Calculated properties

formula & system & method & remark & N 1s binding energy (referenced to the vacuum level of the adsorbate-free surface, calibrated to one measured line) [eV] & ΔEB(N 1s) relative to the substrate line [eV] & initial-state N 1s chemical shift referenced to the substrate signal [eV] & final-state (screening) contribution to the N 1s binding energy shift from the substrate line [eV] \\
\hline
NH2/NH-terminated β-Si3N4(0001) with 6.0 NH2 nm⁻² and 6.0 NH nm⁻² & surface N atom (bonded to H and Si, and to Zr of the adsorbate; accepting an H bond from N; 0.1 Å above the adsorbate-free surface's top heavy atom) beside the adsorbed product of the step N-Zr(NMe2)3* + NH3 → N-Zr(NH2)(NMe2)2* + HNMe2 (earlier: Zr(NMe2)4 binds at N-H and loses NMe2 as HNMe2), adsorption density 0.67 nm⁻² & r2SCAN ΔSCF on r2SCAN+rVV10 geometries & its lab check passed, but had no case like this; the product may have lower forms & 400.15 & -0.27 & -0.31 & 0.04 \\